Crystal	Symmetry	Case	Theory	Remark	Result
reaction AsF4(g) → AsF3(g) + F(g)	-	-	CCSD(T)//ωB97X-D3(BJ)	not checked against measurements	bond dissociation energy (BDE) at 0 K 1.45 eV
a-In2O3	-	In atom (bonded to 6 O; 3.82 Å from the defect) at an O vacancy holding one H (charge +1; as H on metal; the missing O was bonded to 3 In; nearest metals In at 2.1 Å, In at 2.3 Å, In at 3.1 Å, In at 3.7 Å and In at 3.9 Å)	HSE06 on r2SCAN geometries	such values missed their lab check, which had only other elements; a learned potential made the glass; includes a lasting rearrangement of the glass	quadrupole coupling constant C_Q of ¹¹⁵In -174 MHz
ScAl	Pm-3m	Al vacancy	LAK + defect scattering theory	not checked against measurements	residual resistivity per atomic percent in the dilute limit 10.6 μΩ cm per at.%
one NO molecule on free-standing nanoporous monolayer h-BN (one six-atom ring removed, 6 rim atoms each terminated by one H)	-	-	rev-vdW-DF2 on r2SCAN+rVV10 geometries	r2SCAN+rVV10 missed its lab check on the few such cases measured; the molecule can also react with the sheet	adsorption energy E_ads in the physisorbed state (negative when bound) -0.128 eV
amorphous indium gallium zinc oxide with an atomic ratio of In:Ga:Zn = 1:1:2	-	Ga atom (with a share of the trapped electrons; neighbours O at 1.85, 1.85 and 1.87 Å; nearest metal In at 2.56 Å; 2.82 Å from the defect) at interstitial H (charge -1; as a hydroxyl; nearest metals Ga at 2.5 Å, In at 2.7 Å, Ga at 2.8 Å, In at 3.0 Å and Zn at 3.1 Å)	r2SCAN	such values missed their lab check; a learned potential made the glass; the structure isn't a minimum in HSE06; metals trap two of the electrons, and in HSE06 such forms are almost never as stable as charge +1; includes a lasting rearrangement of the glass	⁷¹Ga quadrupolar coupling constant C_Q -8.1 MHz; electric field gradient asymmetry parameter 0.37
cubic GaP	-	S_P, [defect] = 1×10²⁰ cm⁻³, q = +1, ignoring scattering from mobile carriers	HSE06 (partly with r2SCAN force constants) + T-matrix and Boltzmann transport	the same calculation in r2SCAN missed its lab check on dopants that give free carriers; the defect's scattering is probably a little low	phonon thermal conductivity at 300 K with mean free paths limited to 20 nm by boundary scattering 7.62 W/(m·K); phonon thermal conductivity at 300 K with mean free paths limited to 100 nm by boundary scattering 19.5 W/(m·K); phonon thermal conductivity at 300 K with mean free paths limited to 1000 nm by boundary scattering 48.3 W/(m·K)
interstitial H in amorphous InGaZnO4 of low density (5.53 g/cm³)	-	mean over 3 sites with 1 Ga + 1 Zn around the site	HSE06	a learned potential made the glass; not checked against measurements; in r2SCAN it would probably ionise first at some sites	smallest activation energy for an elementary H jump between metal cations, charge state -1 1.06 eV
reaction Cu(hfac)(vtms)(g) + 3/2 [Al(N(CH3)2)3]2(g) + 7/2 H2(g) → CuAl2(s) + Al(N(CH3)2)2(hfac)(g) + vtms(g) + 7 HN(CH3)2(g)	-	hfac: hexafluoroacetylacetonate, vtms: vinyltrimethylsilane, SiC5H12	r2SCAN+rVV10//rev-vdW-DF2	this method missed its lab check, putting depositions too far uphill	reaction energy (electronic) 2.19 eV; Gibbs free energy change at 200 °C for gaseous reactants and products each at 1 bar -0.56 eV; Gibbs free energy change at 300 °C for gaseous reactants and products each at 1 bar -1.23 eV; Gibbs free energy change at 400 °C for gaseous reactants and products each at 1 bar -1.87 eV
one Sn atom on free-standing monolayer 1T-PtSe2 with one Pt vacancy	-	-	RPBE on r2SCAN+rVV10 geometries	not checked against measurements; may not be converged; the atom pulls one of the sheet's from its place; a trap on the path costs more to leave; from below, a trap on the path costs more to leave; assumes that the spin changes freely; leaving the opening costs more	out-of-plane diffusion barrier across the sheet from the top side, from the landing site 1.37 eV; through-layer migration barrier for an atom landing on the lower face, relative to its landing site 1.16 eV
hydroxylated monoclinic HfO2(-111) surface (2.3 terminal OH/nm², 2.3 bridging OH/nm²)	-	surface Hf atom (bonded to 6 O, and to F of the adsorbate; 1.6 Å below the adsorbate-free surface's top heavy atom; one of 2 alike) beside intact adsorbed BF3, surface coverage 0.76 nm⁻²	r2SCAN+rVV10	-	smallest bonded Hf–O distance 2.00 Å; longest Hf–O bond 2.45 Å; length of the Hf-F bond to the adsorbed species 2.28 Å
a-Al2O3 (7.2 OH/nm²)	-	reaction [C2H5O]* + Ru(tmm)(CO)3 → [C2H5O]Ru(tmm)(CO)2* + CO (Ru(tmm)(CO)3 = tricarbonyl(trimethylenemethane)ruthenium) at a full inhibitor layer of ethanol (bound by EtOH + OH* → C2H5O* + H2O; 5.4 per nm²), less one molecule per cell,, supercell area 1.11 nm², p_gas = 10 Pa	transition-state theory on ωB97M-V//r2SCAN+rVV10	not checked against measurements; a spectator ligand has slipped on or left its metal; from a constrained structure, not a true saddle; one patch of a glass that a learned potential made; the slab has a lower form; the true top may be higher; with estimated vibrations	Arrhenius Ea of the reaction from the adsorbed state at 250 °C 2.28 eV; decadic logarithm of the rate coefficient in s⁻¹ for reaction out of the adsorbed state at 250 °C -8.9; log10 of the probability of reaction per gas-surface collision at 250 °C -19.8
a-Ga-Zn-O (Ga:Zn = 1:1) containing an H_i defect	-	Fermi level at the conduction band minimum (CBM), statistics over 31 possible electron trap sites	HSE06 (relaxed in HSE06)	a learned potential made the glass	site fraction with stable q = +1 94 %; site fraction with stable q = -1 6 %
a-SiO2 (4.1 OH/nm²)	-	reaction O-[C6H15Si]* + Hf(NMe2)4 → O-Hf(NMe2)3* + [C6H15Si]NMe2 (Hf(NMe2)4 = tetrakis(dimethylamido)hafnium) at a full inhibitor layer of butyl(dimethylamino)dimethylsilane (bound by SiMe2(nBu)(NMe2) + H* → SiC6H15* + C2H7N; 2.1 per nm²), less one molecule per cell,, simulation cell cross-section 1.45 nm²	optB88-vdW//r2SCAN+rVV10	not checked against measurements; one patch of a glass that a learned potential made; the slab has a lower form	reaction energy with the products still adsorbed, referenced to the separated reactants -0.81 eV; ΔE_rxn (separated reactants → separated products) -0.04 eV
gas-phase dissociative ionization e⁻ + Ru(PhEt)(cod) → Ru(PhEt) + cod⁺ + 2 e⁻	-	PhEt: ethylbenzene, cod: 1,5-cyclooctadiene	r2SCAN-D4//ωB97X-D3(BJ)	not checked against measurements; the double hybrid and the other functionals disagree	thermodynamic threshold (T = 0 K) 12.15 eV
Ag2ScAl	Fm-3m	-	r2SCAN	not checked against measurements	Sharvin conductance per unit area through the (001) plane 0.505 ×10¹⁵ S/m²; Sharvin conductance per unit area through the (110) plane 0.521 ×10¹⁵ S/m²; Sharvin conductance per unit area through the (111) plane 0.557 ×10¹⁵ S/m²; ballistic conductance per area, mean over all planes 0.530 ×10¹⁵ S/m²
MoF3/Mo(321)	-	-	optB88-vdW//rev-vdW-DF2	the same calculation in rev-vdW-DF2 missed its lab check; some starts fell apart, so it may be short-lived	adsorption energy (negative values indicate binding) -5.12 eV; formation energy w.r.t. Mo(s) + HF(g) + H2(g) -3.95 eV
bare NiAl(110)	-	N atom (bonded to 2 H and C, and to Al of the surface) of intact adsorbed MeNH2, coverage 1.08 per nm²	r2SCAN on r2SCAN+rVV10 geometries	-	N Bader charge (ground state) -1.36 e; Bader charge on core-ionised N, counting the hole's positive charge -1.39 e; increase in the adsorbate's Bader electron population with the core hole (an overestimate of the charge transfer) 0.38
adsorbate-free Si(001)-(2×1) strained biaxially by +1.5% in the surface plane	-	reaction Te (adatom) + Si (top layer) → Te (top layer) + Si (adatom) (an adatom's exchange into the top layer), periodic surface cell, 2.44 nm²	r2SCAN+rVV10	not checked against measurements; a bare dimer is flat rather than buckled in some state; a lower path may exist; a structure isn't fully relaxed; on this stretched face a flat dimer may be lower	E_act 2.40 eV; Ea,rev 1.48 eV
gas-phase dissociative electron attachment e⁻ + tBuBr → CH3CBr(CH2)CH3 + H⁻	-	parent molecule: tert-butyl bromide	r2SCAN-D4//ωB97X-D3(BJ)	not checked against measurements	thermodynamic threshold (T = 0 K) 3.29 eV
the gas-phase dissociative electron attachment e⁻ + hfac → CF3C(O)CHCO + CF3⁻	-	parent molecule: the neutral radical of the hexafluoroacetylacetonato ligand	B2GP-PLYP-D3(BJ)//ωB97X-D3(BJ)	not checked against measurements	thermodynamic threshold (T = 0 K) -0.93 eV
AlF/Rh(211)	-	-	detailed balance with unit sticking on r2SCAN+rVV10//rev-vdW-DF2	the same calculation in rev-vdW-DF2 missed its lab check on binding energies; the slab's lower magnetic state isn't used	log10 k_des (s⁻¹) at 200 °C -31.1; log10 k_des (s⁻¹) at 300 °C -23.0; log10 k_des (s⁻¹) at 400 °C -17.3
amorphous In-Ga-Zn oxide (In:Ga:Zn = 2:1:2)	-	In atom (neighbours O at 2.05, 2.07, 2.11 and 2.12 Å; nearest metal Zn at 2.95 Å; 2.16 Å from the defect) at an O vacancy (charge +1; the missing O was bonded to 3 In; nearest metals In at 2.1 Å, In at 2.2 Å, In at 2.6 Å, In at 3.3 Å and Zn at 3.5 Å)	LAK on r2SCAN geometries	a learned potential made the glass; this form is never the stable one in HSE06	spin-up minus spin-down s-electron count in the atomic PAW sphere 0.012 electrons; p contribution to the atom's net spin in its projector augmented-wave (PAW) sphere 0.007 electrons; spin-up minus spin-down d occupation in the atom's PAW sphere 0.005 electrons
dissociation of adsorbed CH3CH(C)NCHC into adsorbed CH3C(C)NCHC and H on Ni(111)	-	-	r2SCAN+rVV10//rev-vdW-DF2	the same calculation in rev-vdW-DF2 missed its lab check	activation energy from the adsorbed reactant 0.48 eV
amorphous indium gallium zinc oxide with an atomic ratio of In:Ga:Zn = 2:2:1	-	14 Zn atoms, defect-free, melt-quenched sample 3	r2SCAN with semicore states	such values missed their lab check; a learned potential made the glass	mean absolute ⁶⁷Zn NQCC (C_Q) over all Zn nuclei 25.6 MHz; average absolute ⁶⁷Zn NQCC (C_Q) across the 8 sites bonded to 4 O atoms 22.9 MHz; average absolute ⁶⁷Zn NQCC (C_Q) across the 3 sites bonded to 5 O atoms 19.2 MHz
gaseous Ga(tBu)2⁺	-	singlet, cation of: bis(tert-butyl)gallium	ωB97X-D3(BJ)	-	net Hirshfeld charge on the Ga atom 0.73 e; Hirshfeld charge on each tert-butyl ligand 0.13 e
c-Si	-	nearest-neighbor Zn_Si–F_i pair, charge +1, spin 1, about Cs symmetry, nucleus: Si with 3 Si at 2.32 to 2.34 Å and 1 Zn at 2.42 Å, 4.2 Å from the atom with the most spin, mean of 2 alike	HSE06	the ground state is unsure; not fully relaxed; sensitive to the k-mesh	N↑ − N↓ in the atom's Voronoi cell 0.242 electrons; site-projected net spin of s character (PAW sphere) 0.007 electrons; l = 1 component of the spin population in the atom's PAW sphere 0.102 electrons; atomic d spin population ρd (PAW sphere) 0.003 electrons
Gd-doped, O-deficient tetragonal ZrO2 (P42/nmc) with Gd on 6.25% of cation sites and compensating vacancies on 1.56% of O sites	-	in-plane lattice fixed to the polar phase's (111) plane at +3% biaxial strain, most stable orientation of this phase, one Zr30Gd2O63 special quasirandom structure	r2SCAN+rVV10	not checked against measurements; the tetragonal cell is distorted, and is tetragonal only on average	⟨ε∞⟩ 4.94
gaseous GaFI	-	name: fluoroiodogallium	binary-encounter-Bethe (BEB) theory on Hartree-Fock orbitals with an ωB97M-V threshold	not checked against measurements	σ_max (total electron-impact ionization) 8.61 Å²; electron energy at the peak of the ionisation cross section 68 eV
interstitial N at the metastable form of the coincidence interface of C54 TiSi2(001) with N-terminated wurtzite AlN(000-1)	-	one solute atom per 0.79 nm², matched at 4:9 surface cells, rotated by 0.1°, AlN strained by 2.5% and 1.9%, with a the shortest axis and c the longest	RPBE	not checked against measurements; an idealized interface, with no sites tried inside the AlN; the clean interface may be only metastable	ΔE_seg for the preferred segregation site, vs an interstitial site in bulk TiSi2 (<0 = bound) -2.42 eV
initially clean bixbyite Y2O3(111) after adsorption of 4.6 HF/nm²	-	removal of one surface atom as YF3(g), 1.94 nm^2 surface supercell	RPBE//r2SCAN+rVV10	not checked against measurements; a rebuilt layer, which a real surface needn't reach; an upper bound	lowest-energy removal cost among the sites examined, any ligands taken off the surface 4.50 eV
In-substituted Ga0.75Sc0.25N in the zinc blende structure, with an In cation site fraction of 4.17%	-	fully relaxed Ga34Sc12In2N48 supercell, one special quasi-random structure	LDA	the same calculation in HSE06 missed its lab check	calculated VBM–CBM gap (counting any defect levels) 2.41 eV
gaseous LaH(vinyl)2	-	name: hydridodivinyllanthanum	ωB97X-D3(BJ)	-	net Hirshfeld charge on the La atom 0.85 e; partial charge (Hirshfeld) of the lone H on central La -0.28 e; Hirshfeld charge on each vinyl ligand -0.28 e